Calculated properties

At the AM05 level, Sc₁₂MnCoTe₄ in P6̄2m, hexagonal (8 GPa) shows a theoretical bandgap of 0.00 eV.
According to DFT (r2SCAN), SrGa₂PbO₆ in R3̄, rhombohedral (3 GPa) has an atomic volume of 14.2 Å^3/atom.
According to PBE0, ScInN₂ in P3m1, trigonal has a theoretical bandgap of 3.11 eV.
According to DFT (PBE), ZnCdHfGeO₆ in R3, rhombohedral ((0001)-plane biaxial strain: +2.25%, cell clamped out of plane) has a strain energy of 15.81 meV per atom and a ⟨σ_∥⟩ (tension positive) of 9.587 GPa.
At the DFT (PBEsol) level, TiGe2 in Immm shows a Fermi-level density of states of 0.602 states/eV per atom and a mean carrier speed at the Fermi energy of 5.575 10⁵ m/s.
At the hybrid DFT (HSE06) level, Sc₃Al₂GaN₆ in R3, rhombohedral shows a theoretical bandgap of 3.98 eV.
At the DFT (PBEsol) level, MoCoGe in P6̄2m, hexagonal shows an average DOS within approximately ±0.2 eV of the Fermi level of 1.073 states/eV per atom, a degree of spin polarisation around E_F of -17.46 % and a largest atomic spin magnetic moment of 0.714 μ_B.
According to DFT (PBEsol), ZrMnAu in C2/m, monoclinic has a cell length a of 10.92 Å, a unit cell dimension b of 3.031 Å, a c of 6.627 Å, a density ρ of 11.07 g/cm3, a mean nearest-neighbour distance of 2.704 Å and a lattice parameter β (conventional cell) of 110.2 degrees.
At the SevenNet-l3i5 (machine-learned potential) level, GaIn3PAs3 in Amm2 shows an atomic volume of 27.4 Å^3/atom.
At the r2SCAN+D3(BJ)-ATM level, La₂YAl₃O₉ in P3̄m1, trigonal (+1.6% [112̄0] uniaxial strain) shows an electron band mass of 0.53 m₀.
According to DFT-LDA, GaAl₂BN₄ in Pm, monoclinic has an electron band mass of 0.38 m₀.
According to TPSS, rock-salt SnTe in Fm-3m (remark: doubtful: the gap is so narrow that the bands may be crossed or inverted) has a theoretical E_g^dir of 0.079 eV. When SnTe (Fm-3m) is measured, the band gap is 0.18 eV (NaCl type, at L).
At the DFT (r2SCAN) level, AgCu2Sb in F-43m shows an atomic volume of 16.6 Å^3/atom.
At the DFT (PBE) level, Ru₂TaSn in Fm3̄m, cubic shows an average DOS within approximately ±0.2 eV of the Fermi level of 1.132 states/eV per atom and a mean carrier speed at the Fermi energy of 2.140 10⁵ m/s.
At the SevenNet-0 (machine-learned potential) level, Ba₃Cd₃SiGe₂ in R32, rhombohedral shows a lowest zone-centre optic mode frequency (negative when imaginary) of 44.76 cm^-1.
According to DFT-LDA, Ba3ZrHf2O9 in P4/mmm (-1.5% uniaxial strain along [001]) has a cell length a of 4.140 Å, a c of 12.20 Å, a density ρ of 7.974 g/cm3, a mean nearest-neighbour distance of 2.219 Å, a shortest O–X distance (X in the first shell) of 2.024 Å and a distance from O to its farthest first-shell neighbor of 2.070 Å.